## indium(II) sulfide [P63/mmc, hexagonal]
r2SCAN+rVV10 results
calculated Kane energy EP of the lowest direct interband transition: 2.83 eV

## Sr2Cu2CoO2Se2 [I4/mmm, tetragonal], gap: HSE06, wavelength: 193, thickness: 500
r2SCAN+rVV10 results
calculated Kane energy EP of the lowest direct interband transition: 1.18 eV

## pseudobrookite cobalt dititanate
r2SCAN+U results
calculated Kane energy EP of the lowest direct interband transition: 0.00 eV
calculated absorption onset offset E_onset − Eg: 0.43 eV
double refraction for 589 nm light: 0.157
589 nm refractive index: 2.46

## CdZn2Te3 (cadmium zinc telluride) [Cc, monoclinic]
DFT-r2SCAN results
calculated Kane energy EP of the lowest direct interband transition: 13.83 eV

## Mg3Cr2O7 (magnesium chromium oxide) [Cmc21, orthorhombic]
r2SCAN+U results
calculated Kane energy EP of the lowest direct interband transition: 0.01 eV
calculated absorption onset offset E_onset − Eg: 0.03 eV
double refraction for 589 nm light: 0.271
589 nm refractive index: 2.67

## spinel zinc indate [Fd-3m, cubic], gap: HSE06, wavelength: 589, thickness: 500
DFT-r2SCAN results
calculated Kane energy EP of the lowest direct interband transition: 0.00 eV

## LiCdInSe3 (lithium cadmium indium selenide) [Cm, monoclinic]
r2SCAN+rVV10 results
calculated Kane energy EP of the lowest direct interband transition: 2.16 eV

## SrCa(O2)2 [C2, monoclinic], gap: HSE06, wavelength: 589, thickness: 500
DFT-r2SCAN results
calculated Kane energy EP of the lowest direct interband transition: 0.15 eV